compound & system & method & remark & shortest Mo–Mo bond [Å] & upper end of the Mo–Mo bond-length range [Å] & smallest r(Mo–C) to the adsorbed species [Å] & longest surface–adsorbate Mo–C bond [Å] \\
\hline
bare Mo(110) & surface Mo atom (bonded to 10 Mo, and to 3 C of the adsorbate; 0.1 Å above the adsorbate-free surface's top heavy atom) beside the adsorbed product of the step CoCp2 → Co(C5H5)* + C5H5*, coverage 0.89 per nm² & r2SCAN+rVV10 & the product may have lower forms & 2.72 & 3.19 & 2.24 & 2.55 \\